First-principles data

1. PtCo3SnS2 (No. 166): RPBE (remark: doubtful) N(E) within ~0.2 eV of EF 0.797 states/eV per atom, spin polarization ratio near the Fermi energy -22.05 %
2. InGaSb2 (P3m1): WC cell volume per atom 32.1 Å³ per atom
3. CdSe (Fm-3m), +1.2% uniaxial strain along [111]: GGA-PBEsol average electron speed at the Fermi level 4.279 10⁵ m/s, elastic strain energy 0.587 meV/atom, axial stress under uniaxial loading (tensile positive) 0.707 GPa
4. TiPtNi (No. 44): GGA-PBEsol cell volume per atom 13.5 Å³ per atom
5. Ca3ZnF8 (No. 65), -2.4% biaxial strain in the (100) plane: PBE+U (remark: doubtful: it includes the strain energy of another functional's geometry) elastic strain energy 17.71 meV/atom
6. ZnIn2Se4 (No. 39): r²SCAN a 8.131 Å, b 8.138 Å, cell parameter along the c axis 11.62 Å, density ρ 5.279 g cm⁻³, mean nearest-neighbor separation 2.526 Å, minimum In–neighbor distance d_min 2.563 Å; vs experiment: ZnIn2Se4 (tetragonal): density = 5.36 g/cm³ (experimental density)
7. TiGeO4 (Cmmm): SCAN calculated minimum direct band gap 1.638 eV
8. CrZn2Te3 (No. 44): GGA-PBE cell volume per atom 29.9 Å³ per atom
9. ordered HgS0.5Te0.5 (No. 160): r²SCAN min. optical phonon freq. at Γ (imag. as negative) 16.12 cm-1
10. Au2PbP2 (No. 63): MACE-MPA-0 (machine-learned potential) (remark: without LO-TO splitting) highest optical phonon frequency at Γ 427 cm-1
11. ZnInAlO4 (Imma): MACE-MPA-0 (machine-learned potential) Hill-averaged shear modulus GH 73.80 GPa, VRH-averaged elastic modulus E 191.8 GPa
12. ordered Si0.5Sn0.5 (No. 156): PW91 cell volume per atom 28.1 Å³ per atom
13. ordered Zr0.25Ti0.75O2 (No. 8): GGA-PBEsol calculated Eg 2.26 eV
14. MgHg2O3 (Cmc21): GGA-PBE formation energy -0.99 eV atom⁻¹
15. ZrHfMo2Si4 (No. 25): GGA-PBE N(E) within ~0.2 eV of EF 0.566 states/eV per atom
16. ordered Ge0.1Si0.9 (No. 82): GGA-PBE (remark: without LO-TO splitting) highest optical phonon frequency at Γ 495 cm-1